DFT results

- ordered ZrNbSn$_{0.5}$Ge$_{0.5}$ [Cmcm]: HSE calculated band gap 0.00 eV
- ordered AgBr$_{0.2}$I$_{0.8}$ [I4/mmm], (110) biaxial strain, ε = +2%: AM05 calculated band gap 0.62 eV
- Ga3 Mg2 Ru1 [R$\bar{3}$m], (0001) biaxial strain, ε = -2%: HSE calculated band gap 0.00 eV
- Hg5 Mg1 S2 Te4 [P3m1], under an applied pressure of 6 GPa: r²SCAN calculated band gap 0.00 eV
- Cd1 S3 Si1 [R$\bar{3}$]: WC calculated band gap 1.11 eV
- H2 S1 Zr1 [R3m]: HSE calculated band gap 0.77 eV
- AuGaSTe [I212121]: MS-PBEl calculated band gap 0.00 eV
- AuAs [Imma], on the lattice of AuP: PBEsol+D3(BJ) calculated band gap 0.00 eV